gaseous SiMe(SiH3), name: methyl(silyl)silicon
functional: binary-encounter-Bethe (BEB) theory on G0W0 levels//ωB97X-D3(BJ)
remark: not checked against measurements
electron-impact TICS at 10 eV: 0.527 Å²
electron-impact TICS at 12 eV: 1.34 Å²
electron-impact TICS at 15 eV: 3.09 Å²
electron-impact TICS at 20 eV: 6.26 Å²
electron-impact TICS at 30 eV: 10.1 Å²
electron-impact TICS at 50 eV: 12.2 Å²

gaseous InMe2(dmp), name: (3-dimethylaminopropyl)dimethylindium (DADI)
functional: binary-encounter-Bethe (BEB) theory on G0W0 levels//ωB97X-D3(BJ)
remark: not checked against measurements
electron-impact TICS at 10 eV: 0.665 Å²
electron-impact TICS at 12 eV: 1.70 Å²
electron-impact TICS at 15 eV: 4.72 Å²
electron-impact TICS at 20 eV: 10.9 Å²
electron-impact TICS at 30 eV: 20.0 Å²
electron-impact TICS at 50 eV: 27.3 Å²